r2SCAN gives hydrogen interstitial (H_i) in a-In-Ga-Sn-O with In:Ga:Sn = 4:1:1 (mean over sites) (remark: a learned potential made the glass; not checked against measurements; in r2SCAN it would probably ionise first at most sites) a lowest single-hop barrier (charge -1, H moves among the metals) of 0.78 eV.
HISS predicts that chlorine interstitial (Cl_i) in a-In-Ga-Zn-O with In:Ga:Zn = 1:1:4 (mean over sites) (remark: a learned potential made the glass; not checked against measurements; a lower hop is often missed; one hop doesn't show how mobile it is) has a lowest single-hop barrier (charge -1, Cl moves to another place) of 1.64 eV.
DD-PBE0 predicts that fluorine interstitial (F_i) in a-In-Ga-Zn-O with In:Ga:Zn = 2:1:3 (mean over sites) (remark: a learned potential made the glass; not checked against measurements; a lower hop is often missed; one hop doesn't show how mobile it is) has a lowest single-hop barrier (charge -1, F moves to another place) of 0.94 eV.
r2SCAN gives oxygen vacancy in amorphous indium–silicon oxide (In:Si atomic ratio 14:1) (mean over sites) (remark: a learned potential made the glass; not checked against measurements) a lowest single-hop barrier (charge +2, the vacancy moves) of 0.56 eV.
HSE06 gives an interstitially incorporated N₂ molecule in amorphous indium-zinc oxide (In:Zn molar ratio of 2:1) (mean over sites beside voids) (remark: a learned potential made the glass; not checked against measurements; a lower hop is often missed; one hop doesn't show how mobile it is) a lowest single-hop barrier (charge 0, N2 moves to another place) of 1.28 eV.
HSE06 gives a substitutional fluorine impurity (F_O) in amorphous Ga₂O₃ (mean over 5 sites with 3 Ga around the defect's anion) (remark: a learned potential made the glass; not checked against measurements; a lower hop is often missed; one hop doesn't show how mobile it is) a lowest single-hop barrier (charge +1, F moves to another place) of 1.02 eV.
HSE06 (relaxed in HSE06) predicts that substitutional F at the O site in amorphous InGaZnO₄ quenched at 270 K/ps (mean over sites) (remark: a learned potential made the glass; not checked against measurements; a lower hop is often missed; one hop doesn't show how mobile it is) has a lowest single-hop barrier (charge +1, F moves to another place) of 1.32 eV.
HSE06 gives oxygen vacancy in amorphous indium–zinc oxide (In:Zn atomic ratio 5:1) (mean over 4 sites with 3 In + 1 Zn around the O site) (remark: a learned potential made the glass; not checked against measurements) a lowest single-hop barrier (charge +2, the vacancy moves) of 0.67 eV.
DD-PBE0 gives an O vacancy in amorphous In-W oxide (In:W = 14:1) (mean over sites) (remark: a learned potential made the glass; not checked against measurements) a lowest single-hop barrier (charge +2, the vacancy moves) of 0.60 eV.
HSE06 (relaxed in HSE06) gives hydrogen interstitial (H_i) in a-In-W-Zn-O with In:W:Zn = 3:1:2 (mean over sites) (remark: a learned potential made the glass; not checked against measurements) a lowest single-hop barrier (charge +1, the proton moves to another O) of 0.74 eV and a lowest single-hop barrier (charge -1, from H on metal to a hydroxyl) of 0.98 eV.
HSE06 gives oxygen vacancy in amorphous In–Sn–Zn–O (In:Sn:Zn = 1:1:1) (mean over 3 sites with 2 Sn + 1 Zn around the O site) (remark: a learned potential made the glass; not checked against measurements) a lowest single-hop barrier (charge +2, the vacancy moves) of 0.80 eV.
HSE06 (relaxed in HSE06) gives Cl occupying the oxygen site in amorphous 4:2:3 In-Ga-Zn oxide (mean over sites) (remark: a learned potential made the glass; not checked against measurements; a lower hop is often missed; one hop doesn't show how mobile it is) a lowest single-hop barrier (charge +1, Cl moves to another place) of 1.55 eV.